formula  space group  case  method  remark  substitutional energy [eV]
Al3 As1 N1 P1  P1, No. 1  C replacing P (C_P) (site 2 of 2), 1 out of 8  PET-MAD-S 1.6 (machine-learned potential)  -  1.42
Ca1 Cs2 I4  I4/mmm, No. 139  Se replacing I (Se_I) (2-fold site), 1 out of 20  r²SCAN+D3(BJ)-ATM  doubtful: the cell's symmetry or starting geometry may have kept it from a lower structure  2.69
Cr1 S4 V2  P-1, No. 2  Zr replacing vanadium (Zr_V), 1 out of 8  MACE-MPA-0 (machine-learned potential)  -  -1.20
La2ZnTiO6  P21/c  S substituting for O (site 3 of 3), 1 in 24  PBEsol  -  3.65
Ca1 Ir2 Nb2  I4/mmm, No. 139  Ta replacing Nb (Ta_Nb), 1 out of 10  r2SCAN  -  -0.12
Al1 Cu2 Se4 Zn1  I-42m, No. 121  Ga replacing Al (Ga_Al), 1 out of 4  SCAN+rVV10  doubtful: it includes the strain energy of another functional's geometry  0.82
Br6 Cs2 Ir1 K1  Fm-3m, No. 225  Pd replacing Ir (Pd_Ir), 1 out of 4  LDA  doubtful: it includes the strain energy of another functional's geometry  0.07
Al1 C2 Nb4 Sn1  P-6m2, No. 187  Ge replacing C (Ge_C), 1 out of 8  r2SCAN  -  3.62